When tetragonal Al₂Co₂AuFeTi₂ (space group P4̄m2) (-1.5% biaxial strain in the (001) plane) is calculated with r2SCAN meta-GGA, the magnetization M is 0.00 μ_B/atom.
We ran HSE06+D3(BJ) on monoclinic Sn₂ZrS₃Se₃ (space group Cm) and found that its calculated bandgap energy is 1.04 eV.